DFT results

GGA-PBE run on MgZnS2 (Cm), +2.4% biaxial strain in the (001) plane finished: atomic volume = 22.2 Å³ per atom
GGA-PBEsol run on CoNiAl (#156), (10-10) in-plane biaxial strain of -2.25%, no out-of-plane cell relaxation finished: net spin moment = 0.23 μ_B/atom
GGA-PBE run on B1 YAs finished: volumetric mass density = 5.501 g/cm³, average nearest-neighbor distance ⟨dNN⟩ = 2.913 Å, unit-cell edge length a = 5.827 Å, average As-site bond length (6 nearest neighbors) = 2.913 Å; vs measured: density = 5.59 g/cm³ (298 K), a = 5.786 Å (NaCl type)
rev-vdW-DF2 run on PdBrI (#160) finished: volumetric mass density = 6.623 g/cm³, average nearest-neighbor distance ⟨dNN⟩ = 2.717 Å, unit-cell edge length a = 3.918 Å, unit-cell edge length c = 17.72 Å, average Pd-site bond length (6 nearest neighbors) = 2.728 Å
r2SCAN+D3(BJ) run on B2NP (#38) finished: unit-cell edge length a = 7.052 Å, length of lattice vector b = 2.831 Å, unit-cell edge length c = 15.06 Å, volumetric mass density = 2.207 g/cm³, average nearest-neighbor distance ⟨dNN⟩ = 1.577 Å, minimum distance from N to its nearest neighbors = 1.412 Å
MEAM (force field) run on CuPt (#123) finished: atomic volume = 13.5 Å³ per atom
Stillinger-Weber (force field) run on ordered HgSe0.5Te0.5 (#156) finished: atomic volume = 30.8 Å³ per atom
GLLB-SC run on cubic BaSnO3, uniaxial [111] strain of +1% finished: calculated electronic band gap = 2.87 eV; vs measured: unstrained BaSnO3 (perovskite, Pm-3m): band gap = 3.1 eV
GFN1-xTB (tight binding) run on HfSi5N8 (R-3m) finished: atomic volume = 9.4 Å³ per atom
GFN1-xTB (tight binding) run on WSeS (#164) finished: hole effective mass (harmonic mean over directions) = 1.015 m0
HSEsol run on Na2O (#224), fixed Ag2O cell finished: calculated electronic band gap = 2.01 eV
HSE06@PBE run on CaFCl (#194), uniaxial [1-100] strain of -0.75% finished: calculated electronic band gap = 7.17 eV
r²SCAN run on Zr2N2ClBr, sheet (remark: doubtful) finished: electron affinity = 4.81 eV
GGA-PBEsol run on ordered Mg0.5Cd0.5SnO3 (#146), uniaxial [1-100] strain of +1% finished: average electron effective mass = 0.22 m0
PBE+D3(BJ) run on ordered WS0.25Se1.75 (#8), uniaxial [100] strain of +1.5% finished: atomic volume = 19.8 Å³ per atom
GGA-PBE run on BaSr2Ti3O9 (Cmmm) finished: unit-cell edge length a = 5.623 Å, length of lattice vector b = 16.84 Å, unit-cell edge length c = 3.971 Å, volumetric mass density = 5.300 g/cm³, average nearest-neighbor distance ⟨dNN⟩ = 2.139 Å